r2SCAN+rVV10 gives NH4TlCl4 [I4_1/a] a 6s orbital population per Tl atom (occupied states) of 1.0, a Tl 6s-band center vs. VBM (occupied states) of -5.67 eV, a 6p orbital population per Tl atom (occupied states) of 0.8, a Tl 6p-band center vs. VBM (occupied states) of -1.93 eV, a 2p orbital population per N atom (occupied states) of 4.2 and a N 2p-band center vs. VBM (occupied states) of -6.92 eV.
r2SCAN meta-GGA gives Ti5Mn4Ag [P4/mmm] a DOS at EF of 0.74 per eV per atom.
r2SCAN meta-GGA gives TiMoPt2 [P4/mmm] a real part of the dielectric function at 633 nm of 0.88 and a dielectric loss factor ε″ at 633 nm wavelength of 38.
r2SCAN meta-GGA predicts that BaYPd8B2 [P6/mmm] has a Ba 5d projected DOS at the Fermi level (states/eV per Ba atom) of 0.26, an Y 4d projected DOS at the Fermi level (states/eV per Y atom) of 0.26, a Pd 4d projected DOS at the Fermi level (states/eV per Pd atom) of 0.14 and a B 2p projected DOS at the Fermi level (states/eV per B atom) of 0.22.